{"formula": "low-density amorphous InGaZnO4 (5.24 g/cm³)", "case": "O atom (of a hydroxyl; neighbours Zn at 2.05 Å (which has 5 O), In at 2.15 Å (6 O); H at 0.971 Å; 0.97 Å from the defect) at interstitial H (charge -1; as a hydroxyl; nearest metals Zn at 2.7 Å, In at 2.7 Å, Ga at 3.0 Å, Ga at 3.1 Å and In at 3.2 Å)", "xc": "HSE06 ΔSCF on r2SCAN geometries", "remark": "a learned potential made the glass; metals trap two of the electrons, and in HSE06 such forms are almost never as stable as charge +1; includes a lasting rearrangement of the glass; without the cell's charged background, about 0.2 eV higher per unit of positive charge", "EB(O 1s) − ⟨EB(O 1s, defect-free film)⟩ [eV]": 0.41}